Simulation summary

Q: What does r2SCAN+rVV10 give for monoclinic boron carbide (space group P21/m)?
A: The net moment is 0.00 μB per atom.

Task: estimate the r2SCAN+rVV10 result for Ta(110) on BeO(10−10) (wurtzite structure) (remark: this method failed a lab check: a work of adhesion's change between two substrates).
Answer: work of separation 1.05 J/m², work of adhesion (at most twice the metal's surface energy) 1.05 J/m² and contact angle 129 degrees

Q: What does r2SCAN+rVV10 with HSE06 band edges give for F-43m GaP(110) on Pnma NdGaO3(100) (remark: 4f levels left out)?
A: The valence offset (film less substrate) is 3.48 eV and the conduction offset (film less substrate) is 0.0197 eV.

Task: estimate the r2SCAN result for orthorhombic ThNi4Al (space group Cmmm).
Answer: shear modulus 64 GPa and Young's modulus 170 GPa